Computed values

Task: estimate the LDA result for indium incorporated on the zinc sublattice (In(Zn)) in Zn3Al2Se6 (R3) (In doping level: 16.7%) (remark: doubtful).
Answer: net spin moment of the cell 0.004 μB and largest spin moment on one atom 0.001 μB

Task: estimate the PBEsol result for a neutral magnesium-site vacancy (V(Mg)) in MgCoF5 (C2/c) (28-atom supercell) (remark: not the ground state).
Answer: net spin moment of the cell 10 μB and largest spin moment on one atom 3.107 μB

Task: estimate the HSE06 result for nickel incorporated on the gallium sublattice (Ni(Ga)) in GaSb (substitution level 1/16) (remark: doubtful: the k-mesh, or the interpolation on it, may be too coarse).
Answer: net spin moment of the cell 1 μB

Q: What does r2SCAN give for a neutral aluminum-site vacancy (V(Al)) in GdAlO3 (Imma) (40-atom supercell) (remark: doubtful: the cells may be in different spin or electronic states, so their differences needn't come from the stated change)?
A: The net spin moment of the cell is 59 μB.

Q: What does LDA give for lanthanum incorporated on the titanium sublattice (La(Ti)) in rutile TiO2 (P42/mnm) (La doping level: 25%)?
A: The net spin moment of the cell is 1 μB and the largest spin moment on one atom is 0.553 μB.

Q: What does rev-vdW-DF2 give for zinc incorporated on the silver sublattice (Zn(Ag)) in AuAgF5 (C2/c) (substitution level 1/4)?
A: The net spin moment of the cell is 1 μB and the largest spin moment on one atom is 0.370 μB.

Q: What does r2SCAN+D3(BJ) give for nitrogen incorporated on the oxygen sublattice (N(O)) (site 4 of 4) in squaric acid (C2HO2) (substitution level 1/16)?
A: The net spin moment of the cell is 1 μB and the largest spin moment on one atom is 0.315 μB.

Task: estimate the r2SCAN result for tellurium incorporated on the aluminum sublattice (Te(Al)) in tialite (Al2TiO5) (substitution level 1/12) (remark: doubtful: two programs disagree under PBEsol).
Answer: net spin moment of the cell 1 μB